Simulation summary

non-crystalline In–Ga–Zn oxide with [In]:[Ga]:[Zn] = 2:1:1, O atom (bonded to 3 In and 1 Zn; 3.27 Å from the defect) at an O vacancy holding one H (charge +1; as H on metal; the missing O was bonded to 2 In and 1 Ga; nearest metals In at 2.1 Å, In at 2.1 Å, Ga at 2.8 Å, Zn at 3.7 Å and Ga at 3.9 Å)
functional: DFT (r2SCAN)
remark: such values missed their lab check; a learned potential made the glass; includes a lasting rearrangement of the glass
quadrupole coupling C_Q of ¹⁷O: 2.70 MHz
field-gradient asymmetry η: 0.39

reaction of HF with GeH2(GeH3)2 in water to give GeHF(GeH3)2 and H2, undissociated molecules at 1 mol/L in pure water, no explicit solvent
functional: PBE0-D3(BJ)/SMD//B3LYP-D4
remark: checked against only a few measurements; the continuum hydrates HF too weakly
Gibbs energy of reaction at 25 °C: -18.7 kJ/mol

Si-F bond breaking in SiF3-F (etchant: NH3, solvent: water), 3 further explicit waters, etchant at 1 mol/L, an alternative to the lowest path found, associative path
functional: ωB97M-V/C-PCM//B3LYP-D4
remark: this method missed its lab check; rough, as a constrained structure stands in for a saddle
Gibbs energy barrier at 25 °C (largest rise from the reactants or any minimum reached first): 80.4 kJ/mol

orthorhombic Ni2Si (Pnma), Ti_Ni center, the 4c Ni site whose nearest neighbor is Si at 2.32 Å
functional: r2SCAN + defect scattering theory
remark: not checked against measurements
residual resistivity in the dilute limit (averaged over directions): 42.0 μΩ cm per at.%
residual resistivity in the dilute limit (along a): 42.3 μΩ cm per at.%
residual resistivity in the dilute limit (along b): 41.3 μΩ cm per at.%
residual resistivity in the dilute limit (along c): 42.4 μΩ cm per at.%

amorphous SiO2 with 4.1 OH per nm², C atom (in a molecule with no bond to the surface; bonded to N and 3 C; one of 2 alike) of intact adsorbed SiH2(NHtBu)2, coverage 0.69 per nm²
functional: r2SCAN ΔSCF on r2SCAN+rVV10 geometries
remark: its lab check passed, but had no case like this; one small patch, and a learned potential made the glass; the surface is metastable, as it has a lower form
core-level C 1s binding energy (from the vacuum level of the adsorbate-free surface, calibrated to one measured line): 291.05 eV

the aqueous cleavage of the Si-H bond of Si(SiH3)3-H (a cluster model of silicon) by HF with HCl, 3 further explicit waters, etchant at 1 mol/L, its parts already together, direct path with no adduct
functional: PBE0-D3(BJ)/SMD//B3LYP-D4
remark: this method missed its lab check; the change with temperature is unreliable
log10 of the Eyring rate per bond in s⁻¹ (80 °C, 1 mol/L of preassociated etchant): -3.5

amorphous InGaZnO4 of low density (4.75 g/cm³), O atom (bonded to 2 In and 1 Zn; 3.28 Å from the defect) at an O vacancy (charge +2; the missing O was bonded to 2 In and 1 Ga; nearest metals In at 2.1 Å, In at 2.3 Å, Ga at 2.7 Å, Ga at 3.3 Å and Ga at 3.9 Å)
functional: HSE06 on r2SCAN geometries
remark: such values missed their lab check; a learned potential made the glass
quadrupole coupling C_Q of ¹⁷O: 5.25 MHz

gaseous RuOF2, name: difluorooxoruthenium
functional: binary-encounter-Bethe (BEB) theory on Hartree-Fock orbitals with an ωB97M-V threshold
remark: not checked against measurements; Hartree-Fock's electronic state may differ from DFT's
total electron-impact ionization cross section at 12 eV: 0.0687 Å²
total electron-impact ionization cross section at 15 eV: 0.286 Å²
total electron-impact ionization cross section at 20 eV: 1.14 Å²
total electron-impact ionization cross section at 30 eV: 3.34 Å²
total electron-impact ionization cross section at 50 eV: 5.64 Å²
total electron-impact ionization cross section at 70 eV: 6.60 Å²